Simulation summary

## cubic gallium arsenide, W interstitial, total magnetic moment 2 μB for q = +2 and 1 μB for q = +1
HISS results
generalised configuration coordinate offset ΔQ between the +2 and +1 charge states: 2.87 amu^½ Å
maximum displacement of any atom between the q = +2 and q = +1 geometries: 0.12 Å

## the aqueous cleavage of the Si-O bond of Si(CH2OH)(OH)2-OSiH3 (a cluster model of a low-k film or a silane's monolayer) by water (helped by H3PO4), 3 further explicit waters, etchant at 1 mol/L, associative path
ωB97M-V/SMD//B3LYP-D4 results
remark: this method missed its lab check
gas-phase electronic contribution to the activation free energy at 25 °C: -26.3 kJ/mol
continuum solvation contribution to the Gibbs energy of activation at 25 °C: 37.5 kJ/mol
zero-point correction to the Gibbs free energy barrier at 25 °C: 1.7 kJ/mol
thermal enthalpy correction to ΔG‡ (excluding ZPE) at 25 °C: -6.3 kJ/mol
entropic contribution (−TΔS‡) to the Gibbs free energy of activation at 25 °C: 69.5 kJ/mol

## Si4O5N2 with an amorphous structure, reaction Si-N + H2 → Si-H + H-N of one molecule with one Si-N bond, a single 1.73 Å bond taken as typical, Si under attack has 2 Si–O and 2 Si–N bonds, leaving N bridges 3 Si with angles of 131° and 131° to the attacked bond
transition-state theory on r²SCAN+rVV10 results
remark: not checked against measurements; a learned potential made the glass; rough, as the saddle's unstable mode wasn't resolved; the attacked bond doesn't fully break; a higher saddle may lie on the way; no tunnelling or back reaction
log10 of the pre-exponential factor in s⁻¹ at 900 °C, including the zero-point contribution: 10.4

## intermediate of the gas-phase ligand exchange PtH(CH3)(cod) + AlH3 → PtH2(cod) + AlH2(CH3), singlet, with both the old and the new bonds; cod: 1,5-cyclooctadiene
ωB97X-D3(BJ) results
Al–C distance (bond formed in the reaction): 2.13 Å
Mayer bond order of the new Al–C bond made by the reaction: 0.62

## aminated m-HfO2(001) surface with 3.8 bridging NH2 and 3.8 bridging OH groups per nm², following uptake of 7.6 HF molecules per nm², removal of one surface atom as H2O(g), surface area of 1.05 nm² per cell
r²SCAN+rVV10 results
remark: not checked against measurements; a rebuilt layer, which a real surface needn't reach; an upper bound; the starting surface has a lower form
lowest-energy removal cost among the sites examined, any ligands taken off the surface: 2.10 eV

## adsorbed Mn_5 cluster on the clean (001) surface of C54-type TiSi2, before reaction with the surface
r²SCAN+rVV10 results
remark: this method missed its lab check; rests on an intact structure that is metastable against reacting with the surface; the thin slab distorts; the surface is metastable, as it has a lower form
E(heaped or upright) − E(flat-lying): 0.39 eV

## a-Ga-Zn-O (cation ratio Ga:Zn = 1:2), O atom (bonded to 2 Ga and 1 Zn at 1.83 to 1.96 Å), pristine structure from quench run 4
DFT (r2SCAN) results
remark: such values missed their lab check; a learned potential made the glass
nuclear quadrupole coupling constant C_Q of ¹⁷O: 5.60 MHz
EFG tensor asymmetry: 0.20

## reactant complex of the gas-phase reaction Hf(MeCp)2(CH3)2 + Si(OH)(CH3)(OSiH3)2 → Hf(OSi(CH3)(OSiH3)2)(MeCp)2(CH3) + CH4, singlet; second reactant: a molecular model of a silanol beside a methyl; surface modeled: a low-k organosilicate
ωB97X-D3(BJ) results
H–C distance (bond formed in the reaction): 2.12 Å
Mayer bond order of the new H–C bond made by the reaction: 0.12

## clean Mo(110), Br atom (bonded to 3 Mo of the surface) of adsorbed atomic Br, surface coverage 0.89 nm⁻²
PBEsol ΔSCF on r²SCAN+rVV10 geometries results
remark: not checked against measurements
Br 3d5/2 binding energy shift relative to Br bonded to H in gas-phase HBr (work function of the adsorbate-free surface added): -2.89 eV

## beta-Ga2O3 in C2/m, Os on Ga's site, charge +1, spin 1, on the Ga site with 6 O at a mean 2.00 Å, about Cs symmetry, nucleus: O with 2 Ga at 1.86 to 1.97 Å and 1 Os at 1.99 Å, 1.99 Å from the atom with the most spin, mean of 2 alike
r²SCAN on HSE06 geometries results
CQ(¹⁷O): 4.63 MHz
spin-up minus spin-down electron count in the atom's Voronoi cell: 0.088 electrons

## CH overlayer on the Al/Cu-terminated η2-CuAl(001) surface, indexed with b < c < a, in-plane cell area 1.23 nm²
rev-vdW-DF2 results
φ (coverage 0.8 nm⁻²): 4.04 eV
mean net charge per adsorbate from Bader analysis, coverage 0.8 per nm²: -1.67 e
φ (coverage 4.1 nm⁻²): 4.02 eV
mean net charge per adsorbate from Bader analysis, coverage 4.1 per nm²: -1.69 e

## (101) surface of α-cristobalite (SiO2) with 4.9 F nm⁻², one impact of a neutral 25 eV Ar atom, incident along the surface normal, aim point 0.1 Å from the topmost Si, trajectory 0.72 Å from F (1.3 Å above the top) and 0.10 Å from Si (0.1 Å below the top), T = 0 K
RPBE molecular dynamics results
remark: not checked against measurements; one trajectory, not a mean
reflected Ar kinetic energy: 2.15 eV
percentage of initial kinetic energy retained by the reflected argon: 8.6 %

## Ga_Si point defect close to the interface of amorphous SiO2 on amorphous InGaZnO4, interface 2, depth 5.7 Å into a-SiO2, 4 oxygen neighbors
TASK results
remark: one site in one model; involves a charge at which the stack's own anions bond to each other; the same calculation in HSE06 missed its lab check
defect level (+1/-1) above EV of a-InGaZnO4: 0.10 eV

## the reaction Ru(tmm)(CO)3* → Ru(CH2C(CH)CH2)(CO)3* + H* on Al-terminated RuAl(100) precovered with 22.3 Ru per nm², 1.61 nm² cell, tmm: trimethylenemethane
optB88-vdW//rev-vdW-DF2 results
remark: the same calculation in rev-vdW-DF2 missed its lab check on clean surfaces' barriers; the program warned about an electronic state; the search may have missed a lower arrangement of the layer
transition-state energy referenced to the vapour-phase reactant: -4.69 eV

## amorphous indium gallium zinc oxide with an atomic ratio of In:Ga:Zn = 2:1:2, O atom (bonded to 1 In and 2 Ga; 3.11 Å from the defect) at an O vacancy (charge +2; the missing O was bonded to 3 In and 1 Zn; nearest metals Zn at 2.0 Å, In at 2.2 Å, In at 2.6 Å, Zn at 2.8 Å and In at 3.2 Å)
LAK on r²SCAN geometries results
remark: such values missed their lab check; a learned potential made the glass
nuclear quadrupole coupling constant C_Q of ¹⁷O: 4.35 MHz

## gaseous GaCl2(OH2), name: aquadichlorogallium
G0W0@ωB97X-D3(BJ)//ωB97X-D3(BJ) results
remark: not checked against measurements
EB of occupied level 1 (numbered from the HOMO, degenerate levels grouped): 8.6 eV
EB of occupied level 2 (numbered from the HOMO, degenerate levels grouped): 11.3 eV
EB of occupied level 3 (numbered from the HOMO, degenerate levels grouped): 11.6 eV
EB of occupied level 4 (numbered from the HOMO, degenerate levels grouped): 11.7 eV
EB of occupied level 5 (numbered from the HOMO, degenerate levels grouped): 11.8 eV
EB of occupied level 6 (numbered from the HOMO, degenerate levels grouped): 12.0 eV